Calculated properties

| crystal | symmetry | system | functional | result |
|---|---|---|---|---|
| Ba2GeSe4 | Ama2 | -1.6% biaxial strain in the (001) plane | HISS | calculated minimum direct band gap 3.175 eV |
| MgSnO3 | P21/m | -1.5% biaxial strain in the (001) plane | HSE06+D3(BJ) | calculated minimum direct band gap 3.400 eV; ΔE vs. the undeformed cell 2.923 meV/atom; mean in-plane stress σ∥ (positive = tensile) -2.405 GPa |
| CdSO4 | Cmcm | - | GGA-PBEsol | calculated minimum direct band gap 3.611 eV |
| GaInMgTe2S2 | P1 | - | PBE0 | calculated minimum direct band gap 2.911 eV |